{"compound": "Y2HfZrN4", "space_group": "P2/m", "method": "r2SCAN+SOC", "remark": "doubtful", "DOS within ~0.4 eV of EF [states/eV per atom]": 0.263}
{"compound": "scandium titanium tin oxide Sc2Ti2Sn2O", "space_group": "I4/mmm", "system": "neutral O-site vacancy (V_O), 35 atoms/cell", "method": "hybrid DFT (HSE06)", "DOS within ~0.4 eV of EF [states/eV per atom]": 0.684}
{"compound": "intermetallic NiAg2Cu4", "space_group": "I4mm", "system": "neutral Ni-site vacancy (V_Ni), 35 atoms/cell", "method": "hybrid DFT (HSE06)", "DOS within ~0.4 eV of EF [states/eV per atom]": 0.246}
{"compound": "molybdenum mononitride", "space_group": "P63/mmc", "system": "Mo-site Sr (Sr_Mo) (site 1 of 2), 1 of 16 replaced", "method": "DFT (r2SCAN)", "DOS within ~0.4 eV of EF [states/eV per atom]": 0.373}
{"compound": "Pt8Cu", "space_group": "I4/mmm", "system": "Ni substituting for Pt (next to 2 Cu and 10 Pt), 12.5% Ni", "method": "MS1", "DOS within ~0.4 eV of EF [states/eV per atom]": 1.037, "spin polarization near EF [%]": -10.58, "maximum site-projected spin moment [μB]": 1.152}
{"compound": "EuBi2O4Br", "space_group": "P4/mmm", "method": "hybrid DFT (HSE06)", "DOS within ~0.4 eV of EF [states/eV per atom]": 0.000, "maximum site-projected spin moment [μB]": 5.989}
{"compound": "1T-HfTe2", "space_group": "P-3m1", "system": "Zr substituting for Hf, 1 in 9", "method": "HSE06+D3(BJ)", "DOS within ~0.4 eV of EF [states/eV per atom]": 0.176}
{"compound": "vanadium tantalum niobium oxide V2TaNbO8", "space_group": "Cmm2", "system": "neutral Nb-on-vanadium antisite (Nb_V) (site 2 of 2), 24 atoms/cell", "method": "WC", "DOS within ~0.4 eV of EF [states/eV per atom]": 0.398, "spin polarization near EF [%]": 58.21, "total spin moment per cell [μB]": 7.916, "maximum site-projected spin moment [μB]": 1.650}
{"compound": "Cu4In3Sn3BiSb", "space_group": "Pm", "method": "DFT (r2SCAN)", "DOS within ~0.4 eV of EF [states/eV per atom]": 0.351, "energy relative to the composition-weighted average of Cu4In3Sn3Sb2 and Cu4In3Sn3Bi2 in their R3m forms [meV atom⁻¹]": -0.581}
{"compound": "ZrTi3Ge2", "space_group": "I4mm", "system": "neutral N interstitial, 30-atom cell", "method": "hybrid DFT (HSE06)", "DOS within ~0.4 eV of EF [states/eV per atom]": 0.668}
{"compound": "intermetallic WCrFe", "space_group": "Imma", "system": "W-site Nb (Nb_W), 1 of 12 replaced", "method": "DFT (PBEsol)", "DOS within ~0.4 eV of EF [states/eV per atom]": 1.203}
{"compound": "Zr3TaSe8", "system": "sheet", "method": "r2SCAN+D3(BJ)", "DOS within ~0.4 eV of EF [states/eV per atom]": 0.328}